Simulation summary

At the SevenNet-0 (machine-learned potential) level, the Ge(Bi) defect in tetragonal bismuth oxyselenide (space group I4/mmm, tetragonal) (1 in 10) shows a substitution energy of 0.24 eV. According to LDA, the Fe(Ga) defect (site 1 of 2) in trigonal ordered In0.5Ga0.5Se (space group P3m1, trigonal) (1 in 8) (remark: doubtful: it includes the strain energy of another functional's geometry) has a substitution energy of 2.18 eV. According to PBEsol, the Cd(In) defect in rhombohedral indium trifluoride (space group R-3c, rhombohedral) (1 in 8) (remark: doubtful: it includes the strain energy of another functional's geometry) has a substitution energy of 4.14 eV. At the r2SCAN level, the Hf(W) defect (site 2 of 2) in trigonal ordered W0.5Mo0.5N (space group P3m1, trigonal) (1 in 8) (remark: doubtful: it includes the strain energy of another functional's geometry) shows a substitution energy of -2.77 eV. According to PBE, B substituting for Si in SnGeSi (space group P-3m1) (1 in 8) (remark: doubtful: it includes the strain energy of another functional's geometry) has a substitution energy of 1.37 eV. According to PET-OMAD-S (machine-learned potential), Ag substituting for Ti (site 2 of 3) in ZrTi3Si4 (space group Pm) (1 in 12) (remark: doubtful: the cell isn't fully relaxed) has a substitution energy of 3.07 eV. According to LDA, the Bi(Te) defect (site 3 of 3) in trigonal ordered WSe0.5Te1.5 (space group P3m1, trigonal) (1 in 12) (remark: doubtful: it includes the strain energy of another functional's geometry) has a substitution energy of 1.45 eV. At the r2SCAN level, the F(O) defect (next to 2 Ta and 1 W) in tetragonal WTaO4 (space group P-42_1m, tetragonal) (1 in 16) shows a substitution energy of 0.21 eV. At the PBEsol level, the La(Na) defect in cubic NaCu2 (space group Fd-3m, cubic) (1 in 8) shows a substitution energy of -0.90 eV. At the LDA level, the Sn(Ga) defect (site 3 of 3) in trigonal ordered In0.25Ga0.75N (space group P3m1, trigonal) (1 in 12) (remark: doubtful: it includes the strain energy of another functional's geometry) shows a substitution energy of 2.14 eV. According to r²SCAN+rVV10, Nb substituting for Zr (site 2 of 2) in HfZrH4 (space group Imma) (1 in 4) has a substitution energy of 1.38 eV. According to LDA, Ag substituting for Ni in Co3NiSi8 (space group Pm-3m) (1 in 4) (remark: doubtful: it includes the strain energy of another functional's geometry) has a substitution energy of 2.89 eV.